r²SCAN predicts that a H interstitial in diamond cubic Si in No. 227 (N↑ − N↓ equivalent to 1 μB at q = 0 and 0 μB at q = -1, higher-lying local minimum at q = 0) (remark: one charge is never the lowest (negative U); from an extrapolated curve; such barriers missed their lab check, and real ones can be far lower) has a classical hole-capture energy barrier from the crossing of the configuration-coordinate curves, initial charge -1 of 0.09 eV.
ωB97M-V/SMD//B3LYP-D4 gives aqueous Si(NHSiH3)2(OH)-OSiH3 (before any attack on the bond shown by the dash) a WBI of the Si–O bond to the leaving group of 0.69, a net atomic charge of the silicon centre from intrinsic atomic orbitals of 1.85 e, an IAO charge q(O) of the leaving atom of -1.02 e, a HOMO eigenvalue of -9.837 eV and an E_LUMO (possibly a diffuse state) of 0.784 eV.